First-principles data

Formula; Space group; Theory; Energy below which phonons contribute half of the electrical resistivity at 77 K [meV]
Sc3IrZn3Ge2; P-62m; DFT (r2SCAN); 9.2
Sr3Pd4Ge4; Immm; DFT (r2SCAN); 7.8
CaCoSi; P4/nmm; DFT (r2SCAN); 12
LaAuIn; P-62m; PBEsol + SOC; 8.9
Sr3Zn2Ge4; C2/m; DFT (r2SCAN); 9.0
Y3RhIn5; P-62m; DFT (r2SCAN); 12
Rh2CuB; Cmcm; DFT (r2SCAN); 15
Pt2PdIn; P4/mmm; DFT (r2SCAN); 10
ScNi; Pm-3m; DFT (r2SCAN); 13
Hf4AlSnC2; P-6m2; PBEsol + SOC; 16
Pt2Te3; R-3m; DFT (r2SCAN); 9.7
Zr3NiRhPdAl3; P-6; DFT (r2SCAN); 10